Simulation summary

1. CaInSn (P63/mmc): DFT-PBEsol calculated band gap 0.00 eV
2. Sc3SiN (Pm-3m, No. 221): DFT-r2SCAN volume 16.2 Å³/atom
3. PdRb6Ge4Cl24 (Cm, No. 8), (11-2) slab: r2SCAN+rVV10 surface energy 0.15 J/m2
4. SnRu4Zr2Ge (R-3m, No. 166): DFT-r2SCAN formation energy -0.65 eV/atom
5. In4Na12K4GeTe12 (I23, No. 197): DFT-r2SCAN bulk modulus 17 GPa
6. Al3Mg (R-3m, No. 166): DFT-PBEsol shear modulus 32 GPa, Young's modulus 83 GPa
7. PtCo2Na2Te6 (P-31m, No. 162): DFT-r2SCAN density 6.38 g/cm³, energy above competing phases 60 meV/atom, cohesive energy 3.25 eV/atom
8. Na3Al3W2O12 (Ia-3d): DFT-r2SCAN density 5.15 g/cm³, energy above competing phases 41 meV/atom, cohesive energy 5.86 eV/atom